Simulation summary

gaseous Si(NH3), name: amminesilicon | G0W0@ωB97X-D3(BJ)//ωB97X-D3(BJ) (remark: not checked against measurements) | negative of the energy of occupied level 7 relative to vacuum, counted from the highest, degenerate levels grouped 29.8 eV
gaseous HMe-amd, name: N,N'-dimethylacetamidine | G0W0@ωB97X-D3(BJ)//ωB97X-D3(BJ) | negative of the energy of occupied level 7 relative to vacuum, counted from the highest, degenerate levels grouped 14.1 eV | negative of the energy of occupied level 8 relative to vacuum, counted from the highest, degenerate levels grouped 14.5 eV | negative of the energy of occupied level 9 relative to vacuum, counted from the highest, degenerate levels grouped 14.8 eV | negative of the energy of occupied level 10 relative to vacuum, counted from the highest, degenerate levels grouped 15.6 eV | negative of the energy of occupied level 11 relative to vacuum, counted from the highest, degenerate levels grouped 16.0 eV | negative of the energy of occupied level 12 relative to vacuum, counted from the highest, degenerate levels grouped 16.7 eV
gaseous W(CO)3(NH3), name: amminetricarbonyltungsten | G0W0@ωB97X-D3(BJ)//ωB97X-D3(BJ) (remark: not checked against measurements) | negative of the energy of occupied level 7 relative to vacuum, counted from the highest, degenerate levels grouped 15.3 eV | negative of the energy of occupied level 8 relative to vacuum, counted from the highest, degenerate levels grouped 17.1 eV | negative of the energy of occupied level 9 relative to vacuum, counted from the highest, degenerate levels grouped 17.8 eV | negative of the energy of occupied level 10 relative to vacuum, counted from the highest, degenerate levels grouped 19.3 eV | negative of the energy of occupied level 11 relative to vacuum, counted from the highest, degenerate levels grouped 30.5 eV | negative of the energy of occupied level 12 relative to vacuum, counted from the highest, degenerate levels grouped 32.6 eV
gaseous NCl2Br, name: bromodichloroamine | G0W0@ωB97X-D3(BJ)//ωB97X-D3(BJ) | negative of the energy of occupied level 7 relative to vacuum, counted from the highest, degenerate levels grouped 16.5 eV | negative of the energy of occupied level 8 relative to vacuum, counted from the highest, degenerate levels grouped 16.8 eV
gaseous WO2(OtBu)2, name: bis(tert-butoxo)dioxotungsten | G0W0@ωB97X-D3(BJ)//ωB97X-D3(BJ) (remark: not checked against measurements) | negative of the energy of occupied level 7 relative to vacuum, counted from the highest, degenerate levels grouped 12.9 eV | negative of the energy of occupied level 8 relative to vacuum, counted from the highest, degenerate levels grouped 13.0 eV | negative of the energy of occupied level 9 relative to vacuum, counted from the highest, degenerate levels grouped 13.3 eV | negative of the energy of occupied level 10 relative to vacuum, counted from the highest, degenerate levels grouped 13.4 eV | negative of the energy of occupied level 11 relative to vacuum, counted from the highest, degenerate levels grouped 13.5 eV | negative of the energy of occupied level 12 relative to vacuum, counted from the highest, degenerate levels grouped 13.6 eV
gaseous WO2F, name: fluorodioxotungsten | G0W0@ωB97X-D3(BJ)//ωB97X-D3(BJ) (remark: not checked against measurements) | negative of the energy of occupied level 7 relative to vacuum, counted from the highest, degenerate levels grouped 14.8 eV | negative of the energy of occupied level 8 relative to vacuum, counted from the highest, degenerate levels grouped 16.5 eV | negative of the energy of occupied level 9 relative to vacuum, counted from the highest, degenerate levels grouped 17.4 eV | negative of the energy of occupied level 10 relative to vacuum, counted from the highest, degenerate levels grouped 28.9 eV | negative of the energy of occupied level 11 relative to vacuum, counted from the highest, degenerate levels grouped 37.2 eV
gaseous Zn(SiMe3), name: (trimethylsilyl)zinc | G0W0@ωB97X-D3(BJ)//ωB97X-D3(BJ) (remark: not checked against measurements) | negative of the energy of occupied level 7 relative to vacuum, counted from the highest, degenerate levels grouped 15.2 eV | negative of the energy of occupied level 8 relative to vacuum, counted from the highest, degenerate levels grouped 15.5 eV | negative of the energy of occupied level 9 relative to vacuum, counted from the highest, degenerate levels grouped 16.2 eV | negative of the energy of occupied level 10 relative to vacuum, counted from the highest, degenerate levels grouped 16.2 eV | negative of the energy of occupied level 11 relative to vacuum, counted from the highest, degenerate levels grouped 16.3 eV | negative of the energy of occupied level 12 relative to vacuum, counted from the highest, degenerate levels grouped 22.0 eV
gaseous AsO2Br, name: bromodioxoarsenic | G0W0@ωB97X-D3(BJ)//ωB97X-D3(BJ) | negative of the energy of occupied level 7 relative to vacuum, counted from the highest, degenerate levels grouped 14.7 eV | negative of the energy of occupied level 8 relative to vacuum, counted from the highest, degenerate levels grouped 15.3 eV | negative of the energy of occupied level 9 relative to vacuum, counted from the highest, degenerate levels grouped 19.1 eV
gaseous Zr(SiMe3)(OMe)3, name: trimethoxo(trimethylsilyl)zirconium | G0W0@ωB97X-D3(BJ)//ωB97X-D3(BJ) (remark: not checked against measurements) | negative of the energy of occupied level 7 relative to vacuum, counted from the highest, degenerate levels grouped 13.8 eV | negative of the energy of occupied level 8 relative to vacuum, counted from the highest, degenerate levels grouped 14.7 eV | negative of the energy of occupied level 9 relative to vacuum, counted from the highest, degenerate levels grouped 15.1 eV | negative of the energy of occupied level 10 relative to vacuum, counted from the highest, degenerate levels grouped 15.4 eV | negative of the energy of occupied level 11 relative to vacuum, counted from the highest, degenerate levels grouped 15.5 eV | negative of the energy of occupied level 12 relative to vacuum, counted from the highest, degenerate levels grouped 15.5 eV
gaseous CuF(hfac), name: fluoro(hexafluoroacetylacetonato)copper | G0W0@ωB97X-D3(BJ)//ωB97X-D3(BJ) (remark: not checked against measurements) | negative of the energy of occupied level 7 relative to vacuum, counted from the highest, degenerate levels grouped 13.3 eV | negative of the energy of occupied level 8 relative to vacuum, counted from the highest, degenerate levels grouped 13.6 eV | negative of the energy of occupied level 9 relative to vacuum, counted from the highest, degenerate levels grouped 13.8 eV | negative of the energy of occupied level 10 relative to vacuum, counted from the highest, degenerate levels grouped 14.2 eV | negative of the energy of occupied level 11 relative to vacuum, counted from the highest, degenerate levels grouped 14.6 eV | negative of the energy of occupied level 12 relative to vacuum, counted from the highest, degenerate levels grouped 14.6 eV
gaseous ZrCl3(OtBu), name: (tert-butoxo)trichlorozirconium | G0W0@ωB97X-D3(BJ)//ωB97X-D3(BJ) (remark: not checked against measurements) | negative of the energy of occupied level 7 relative to vacuum, counted from the highest, degenerate levels grouped 13.1 eV | negative of the energy of occupied level 8 relative to vacuum, counted from the highest, degenerate levels grouped 13.4 eV | negative of the energy of occupied level 9 relative to vacuum, counted from the highest, degenerate levels grouped 13.7 eV | negative of the energy of occupied level 10 relative to vacuum, counted from the highest, degenerate levels grouped 14.0 eV | negative of the energy of occupied level 11 relative to vacuum, counted from the highest, degenerate levels grouped 14.7 eV | negative of the energy of occupied level 12 relative to vacuum, counted from the highest, degenerate levels grouped 16.1 eV
gaseous Ge(OMe)4, name: tetramethoxygermane | G0W0@ωB97X-D3(BJ)//ωB97X-D3(BJ) | negative of the energy of occupied level 7 relative to vacuum, counted from the highest, degenerate levels grouped 15.6 eV | negative of the energy of occupied level 8 relative to vacuum, counted from the highest, degenerate levels grouped 16.4 eV | negative of the energy of occupied level 9 relative to vacuum, counted from the highest, degenerate levels grouped 18.4 eV
gaseous AlCl(OSiMe3), name: chloro(trimethylsiloxo)aluminium | G0W0@ωB97X-D3(BJ)//ωB97X-D3(BJ) (remark: not checked against measurements) | negative of the energy of occupied level 7 relative to vacuum, counted from the highest, degenerate levels grouped 14.1 eV | negative of the energy of occupied level 8 relative to vacuum, counted from the highest, degenerate levels grouped 14.3 eV | negative of the energy of occupied level 9 relative to vacuum, counted from the highest, degenerate levels grouped 14.5 eV | negative of the energy of occupied level 10 relative to vacuum, counted from the highest, degenerate levels grouped 14.8 eV | negative of the energy of occupied level 11 relative to vacuum, counted from the highest, degenerate levels grouped 17.1 eV | negative of the energy of occupied level 12 relative to vacuum, counted from the highest, degenerate levels grouped 22.1 eV
gaseous Ag(C2H4), name: (ethylene)silver | G0W0@ωB97X-D3(BJ)//ωB97X-D3(BJ) (remark: not checked against measurements) | negative of the energy of occupied level 7 relative to vacuum, counted from the highest, degenerate levels grouped 12.2 eV | negative of the energy of occupied level 8 relative to vacuum, counted from the highest, degenerate levels grouped 13.7 eV | negative of the energy of occupied level 9 relative to vacuum, counted from the highest, degenerate levels grouped 15.5 eV | negative of the energy of occupied level 10 relative to vacuum, counted from the highest, degenerate levels grouped 16.9 eV | negative of the energy of occupied level 11 relative to vacuum, counted from the highest, degenerate levels grouped 20.2 eV | negative of the energy of occupied level 12 relative to vacuum, counted from the highest, degenerate levels grouped 25.2 eV
gaseous SiCl2I, name: dichloroiodosilyl radical | G0W0@ωB97X-D3(BJ)//ωB97X-D3(BJ) (remark: not checked against measurements) | negative of the energy of occupied level 7 relative to vacuum, counted from the highest, degenerate levels grouped 12.7 eV | negative of the energy of occupied level 8 relative to vacuum, counted from the highest, degenerate levels grouped 13.2 eV | negative of the energy of occupied level 9 relative to vacuum, counted from the highest, degenerate levels grouped 13.7 eV | negative of the energy of occupied level 10 relative to vacuum, counted from the highest, degenerate levels grouped 13.9 eV | negative of the energy of occupied level 11 relative to vacuum, counted from the highest, degenerate levels grouped 14.6 eV | negative of the energy of occupied level 12 relative to vacuum, counted from the highest, degenerate levels grouped 17.0 eV
gaseous NbOF2, name: difluorooxoniobium | G0W0@ωB97X-D3(BJ)//ωB97X-D3(BJ) (remark: not checked against measurements) | negative of the energy of occupied level 7 relative to vacuum, counted from the highest, degenerate levels grouped 16.5 eV | negative of the energy of occupied level 8 relative to vacuum, counted from the highest, degenerate levels grouped 28.0 eV | negative of the energy of occupied level 9 relative to vacuum, counted from the highest, degenerate levels grouped 36.0 eV
gaseous SiHMe3, name: trimethylsilane | G0W0@ωB97X-D3(BJ)//ωB97X-D3(BJ) | negative of the energy of occupied level 7 relative to vacuum, counted from the highest, degenerate levels grouped 16.3 eV
gaseous Zn(iPr), name: isopropylzinc | G0W0@ωB97X-D3(BJ)//ωB97X-D3(BJ) (remark: not checked against measurements) | negative of the energy of occupied level 7 relative to vacuum, counted from the highest, degenerate levels grouped 14.8 eV | negative of the energy of occupied level 8 relative to vacuum, counted from the highest, degenerate levels grouped 15.1 eV | negative of the energy of occupied level 9 relative to vacuum, counted from the highest, degenerate levels grouped 15.3 eV | negative of the energy of occupied level 10 relative to vacuum, counted from the highest, degenerate levels grouped 16.3 eV | negative of the energy of occupied level 11 relative to vacuum, counted from the highest, degenerate levels grouped 16.3 eV | negative of the energy of occupied level 12 relative to vacuum, counted from the highest, degenerate levels grouped 16.5 eV
gaseous Fe(CO)2(NO), name: dicarbonyl(nitrosyl)iron | G0W0@ωB97X-D3(BJ)//ωB97X-D3(BJ) (remark: not checked against measurements; spin-contaminated) | negative of the energy of occupied level 7 relative to vacuum, counted from the highest, degenerate levels grouped 10.4 eV | negative of the energy of occupied level 8 relative to vacuum, counted from the highest, degenerate levels grouped 14.4 eV | negative of the energy of occupied level 9 relative to vacuum, counted from the highest, degenerate levels grouped 14.5 eV | negative of the energy of occupied level 10 relative to vacuum, counted from the highest, degenerate levels grouped 15.2 eV | negative of the energy of occupied level 11 relative to vacuum, counted from the highest, degenerate levels grouped 15.4 eV | negative of the energy of occupied level 12 relative to vacuum, counted from the highest, degenerate levels grouped 15.7 eV
gaseous Mo(MeCp)2, name: bis(methylcyclopentadienyl)molybdenum | G0W0@ωB97X-D3(BJ)//ωB97X-D3(BJ) (remark: not checked against measurements) | negative of the energy of occupied level 7 relative to vacuum, counted from the highest, degenerate levels grouped 9.3 eV | negative of the energy of occupied level 8 relative to vacuum, counted from the highest, degenerate levels grouped 9.5 eV | negative of the energy of occupied level 9 relative to vacuum, counted from the highest, degenerate levels grouped 9.7 eV | negative of the energy of occupied level 10 relative to vacuum, counted from the highest, degenerate levels grouped 11.9 eV | negative of the energy of occupied level 11 relative to vacuum, counted from the highest, degenerate levels grouped 12.3 eV | negative of the energy of occupied level 12 relative to vacuum, counted from the highest, degenerate levels grouped 12.6 eV
gaseous In(NH2)2, name: diamidoindium | G0W0@ωB97X-D3(BJ)//ωB97X-D3(BJ) (remark: not checked against measurements) | negative of the energy of occupied level 7 relative to vacuum, counted from the highest, degenerate levels grouped 14.2 eV | negative of the energy of occupied level 8 relative to vacuum, counted from the highest, degenerate levels grouped 15.7 eV | negative of the energy of occupied level 9 relative to vacuum, counted from the highest, degenerate levels grouped 23.7 eV | negative of the energy of occupied level 10 relative to vacuum, counted from the highest, degenerate levels grouped 24.2 eV | negative of the energy of occupied level 11 relative to vacuum, counted from the highest, degenerate levels grouped 25.9 eV
gaseous Si(OMe), name: methoxosilicon | G0W0@ωB97X-D3(BJ)//ωB97X-D3(BJ) (remark: not checked against measurements) | negative of the energy of occupied level 7 relative to vacuum, counted from the highest, degenerate levels grouped 16.0 eV | negative of the energy of occupied level 8 relative to vacuum, counted from the highest, degenerate levels grouped 16.1 eV | negative of the energy of occupied level 9 relative to vacuum, counted from the highest, degenerate levels grouped 17.6 eV | negative of the energy of occupied level 10 relative to vacuum, counted from the highest, degenerate levels grouped 23.0 eV | negative of the energy of occupied level 11 relative to vacuum, counted from the highest, degenerate levels grouped 31.5 eV
gaseous Se(vinyl)Cl, name: chloro(vinyl)selenium | G0W0@ωB97X-D3(BJ)//ωB97X-D3(BJ) | negative of the energy of occupied level 7 relative to vacuum, counted from the highest, degenerate levels grouped 15.3 eV | negative of the energy of occupied level 8 relative to vacuum, counted from the highest, degenerate levels grouped 16.3 eV | negative of the energy of occupied level 9 relative to vacuum, counted from the highest, degenerate levels grouped 19.0 eV
gaseous MoMeF3, name: trifluoro(methyl)molybdenum | G0W0@ωB97X-D3(BJ)//ωB97X-D3(BJ) (remark: not checked against measurements) | negative of the energy of occupied level 7 relative to vacuum, counted from the highest, degenerate levels grouped 15.5 eV | negative of the energy of occupied level 8 relative to vacuum, counted from the highest, degenerate levels grouped 16.2 eV | negative of the energy of occupied level 9 relative to vacuum, counted from the highest, degenerate levels grouped 16.4 eV | negative of the energy of occupied level 10 relative to vacuum, counted from the highest, degenerate levels grouped 16.6 eV | negative of the energy of occupied level 11 relative to vacuum, counted from the highest, degenerate levels grouped 22.6 eV | negative of the energy of occupied level 12 relative to vacuum, counted from the highest, degenerate levels grouped 36.0 eV
gaseous Rh(CO)4, name: tetracarbonylrhodium | G0W0@ωB97X-D3(BJ)//ωB97X-D3(BJ) (remark: not checked against measurements) | negative of the energy of occupied level 7 relative to vacuum, counted from the highest, degenerate levels grouped 16.2 eV | negative of the energy of occupied level 8 relative to vacuum, counted from the highest, degenerate levels grouped 16.2 eV | negative of the energy of occupied level 9 relative to vacuum, counted from the highest, degenerate levels grouped 16.5 eV | negative of the energy of occupied level 10 relative to vacuum, counted from the highest, degenerate levels grouped 16.6 eV | negative of the energy of occupied level 11 relative to vacuum, counted from the highest, degenerate levels grouped 16.9 eV | negative of the energy of occupied level 12 relative to vacuum, counted from the highest, degenerate levels grouped 19.2 eV